{"formula": "amorphous SiO2 surface with 4.1 OH groups per nm²", "case": "band of the torsion of CH3 bonded to N (mixed with the antisymmetric Hf-N stretch of N bonded to two C and Hf; rock of CH3 bonded to N; one mode per cell) at the reacting site before the step O-H* + O-Hf(C5H5)(NMe2)2* → (O)2Hf(C5H5)(NMe2)* + HNMe2 (earlier: HfCp(NMe2)3 binds at O-H and loses NMe2 as HNMe2), 1.5 nm² surface cell", "xc": "PBEsol", "remark": "not checked against measurements; one small patch, and a learned potential made the glass; rough, from few k-points", "IR intensity per cell summed over both in-plane directions [km/mol]": 1.8}
{"formula": "hydroxylated (001) surface of monoclinic HfO2 with 7.6 bridging OH groups per nm²", "case": "band of the Hf-Cl stretch of Cl bonded to two Hf (one mode per cell) at the reacting site after the step O-H* + HfCl4 → O-HfCl3* + HCl, 1.1 nm² surface cell", "xc": "rev-vdW-DF2", "remark": "not checked against measurements; the product may have lower forms; less sure, as it couples to atoms that were held", "infrared intensity per cell for polarization perpendicular to the surface [km/mol]": 8.5}
{"formula": "bare Ta(110)", "case": "band of the symmetric Ta-C stretch of CH bonded to two C and two Ta (the lower in wavenumber of 2 such; 2 modes per cell) at the reacting site after the step RuCp2 → Ru(C5H5)* + C5H5*, 1.2 nm² cell", "xc": "r²SCAN+rVV10", "remark": "not checked against measurements; the product may have lower forms", "infrared intensity per cell for polarization perpendicular to the surface [km/mol]": 0.0}
{"formula": "H-terminated Ge(100)-(2×1) (one H per dimer atom)", "case": "band of the N-C stretch of CH3 bonded to N (mixed with the C-C stretch of CH3 bonded to C; rock of CH3 bonded to C; one mode per cell) at the reacting site after the step Ge-H* + Hf(NEtMe)4 → Ge-NEtMe* + HfH(NEtMe)3, 1.3 nm² surface cell", "xc": "PBEsol", "remark": "not checked against measurements; the product may have lower forms", "infrared intensity per cell for polarization perpendicular to the surface [km/mol]": 9.7}
{"formula": "H-terminated Si(100)-(2×1) (one H per dimer atom)", "case": "band of the bend of CH bonded to two C and Hf (the 6th highest in wavenumber of 6 such; 2 modes per cell) at the reacting site after the step Si-H* + Hf(MeCp)2Me(OMe) → Si-Hf(MeCp)2(OMe)* + CH4, 1.2 nm² surface cell", "xc": "PBEsol", "remark": "not checked against measurements; the product may have lower forms; rough, from few k-points", "IR intensity per cell summed over both in-plane directions [km/mol]": 210}
{"formula": "β-Si3N4(0001) with 6.0 OH and 6.0 NH per nm²", "case": "band of the rock of CH3 bonded to Si (mixed with the torsion of OH bonded to Si; the 3rd highest in wavenumber of 3 such; 3 modes per cell) at the reacting site after the step O-H* + SiMe3(NMe2) → O-SiMe3* + HNMe2, 1.5 nm² cell", "xc": "PBEsol", "remark": "not checked against measurements; the product may have lower forms; less sure, as it couples to atoms that were held", "infrared intensity per cell for polarization perpendicular to the surface [km/mol]": 11}
{"formula": "AlN(10-10) passivated with one NH2 group on every outermost Al and one H atom on every outermost N", "case": "band of the N-H stretch of weakly hydrogen-bonded NH bonded to three Al (2 modes per cell) at the reacting site before the step N-H* + SiMe3(NMe2) → N-SiMe3* + HNMe2, 0.9 nm² surface cell", "xc": "r²SCAN+rVV10", "remark": "not checked against measurements", "infrared intensity per cell for polarization perpendicular to the surface [km/mol]": 32}
{"formula": "hydroxylated α-Al2O3(0001) surface with 15.3 bridging OH groups per nm²", "case": "band of the bend of OH bonded to two Al (2 modes per cell) at the reacting site after the step O-H* + O-SiMe2(NMe2)* → (O)2SiMe2* + HNMe2 (earlier: SiMe2(NMe2)2 binds at O-H and loses NMe2 as HNMe2), 1.4 nm² surface cell", "xc": "PBEsol", "remark": "not checked against measurements; the product may have lower forms; less sure, as it couples to atoms that were held", "infrared intensity per cell for polarization perpendicular to the surface [km/mol]": 0.6}
{"formula": "bare Ru(0001)", "case": "band of the C-H stretch of CH3 bonded to three Ru (one mode per cell) at the reacting site after the step AlMe2(OiPr) → AlMe(OiPr)* + Me*, 1.0 nm² cell", "xc": "rev-vdW-DF2", "remark": "not checked against measurements; the product may have lower forms", "infrared intensity per cell for polarization perpendicular to the surface [km/mol]": 0.0}
{"formula": "bare (10-10) surface of GaN", "case": "band of the rock of CH3 bonded to N (mixed with the antisymmetric N-C stretch of CH3 bonded to N; the 2nd highest in wavenumber of 3 such; 10 modes per cell) at the reacting site after the step Hf(NMe2)4 → Hf(NMe2)3* + NMe2*, 1.0 nm² surface cell", "xc": "rev-vdW-DF2", "remark": "not checked against measurements; the product may have lower forms", "infrared intensity per cell for polarization perpendicular to the surface [km/mol]": 11}
{"formula": "Si0.5Ge0.5(100), with OH on each dimer's Si and H on its Ge, on alternate sides of the row", "case": "band of the Si-O stretch of OH bonded to Si (mixed with the bend of OH bonded to Si; motion of the slab's own bonds; the higher in wavenumber of 2 such; 3 modes per cell) at the reacting site before the step O-H* + HfCl4 → O-HfCl3* + HCl, 1.2 nm² cell", "xc": "rev-vdW-DF2", "remark": "not checked against measurements; one random arrangement of the alloy", "infrared intensity per cell for polarization perpendicular to the surface [km/mol]": 19}
{"formula": "amorphous InGaZnO4 surface with 6.9 OH groups per nm²", "case": "band of the bend of OH bonded to two Zn (mixed with the bend of OH bonded to Ga; the higher in wavenumber of 2 such; one mode per cell) at the reacting site after the step O-H* + AlMe3 → O-AlMe2* + CH4, 1.2 nm² surface cell", "xc": "r²SCAN+rVV10", "remark": "not checked against measurements; one small patch, and a learned potential made the glass; the product may have lower forms", "infrared intensity per cell for polarization perpendicular to the surface [km/mol]": 0.4}